Calculated properties

Crystal; Case; Method; Remark; Result
thermal ALD of NiSi on Ni/Si-terminated NiSi(111) from Ni(dmap)2, then SiCl4, then H2; doses: 10 Pa for 2 s then 100 Pa for 10 s then 100 Pa for 10 s, with 5 s purges, dmap: 1-dimethylamino-2-propoxide; a mean-field microkinetic model on r²SCAN+rVV10//rev-vdW-DF2 (worse than guessing on published processes); "this model missed its lab check; the precursor already loosens a ligand as it lands; the model has no sink for the precursor's carbon, so any that stays limits growth; saturation is unsure, as dense layers rebuild the surface; no growth of NiSi, with solid SiO2 favoured; that may be false, as this functional puts deposition too far uphill; not yet steady"; "net Ni GPC at 300 °C 0.020 atoms/nm²; net Si GPC at 300 °C 0.00 atoms/nm²"
Ni(tmeda)Cl2/SiH3Cl thermal ALD of NiSi2 on Si-terminated NiSi2(111); doses: 10 Pa for 2 s then 100 Pa for 10 s, with 5 s purges, tmeda: tetramethylethylenediamine; a mean-field microkinetic model on optB88-vdW//rev-vdW-DF2 (worse than guessing on published processes); "this model missed its lab check; growth from the precursor alone may be false; the model has no sink for the precursor's carbon, so any that stays limits growth; some by-products' volatility is assumed; saturation is unsure, as dense layers rebuild the surface; self-limited growth, off the film's composition; the amount may depend on the film's assumed reach"; "net Ni GPC at 200 °C 2.1 atoms/nm²; net Si GPC at 200 °C 1.7 atoms/nm²"
thermal ALD of Ni2Si on Ni-terminated δ-Ni2Si(100) (axes b < a < c) from NiCp(NO), then SiH3N(CH3)2; doses: 10 Pa for 2 s then 100 Pa for 10 s, with 5 s purges; a mean-field microkinetic model on optB88-vdW//rev-vdW-DF2 (worse than guessing on published processes); "this model missed its lab check; the precursor already loosens a ligand as it lands; the model has no sink for the precursor's carbon, so any that stays limits growth; saturation is unsure, as dense layers rebuild the surface; no growth of Ni2Si, with solid SiO2 favoured; that may be false, as this functional puts deposition too far uphill"; "net Ni GPC at 200 °C 0.00 atoms/nm²; net Si GPC at 200 °C 0.00 atoms/nm²; net Ni GPC at 300 °C 0.00 atoms/nm²; net Si GPC at 300 °C 0.00 atoms/nm²; net Ni GPC at 400 °C 0.00 atoms/nm²; net Si GPC at 400 °C 0.00 atoms/nm²"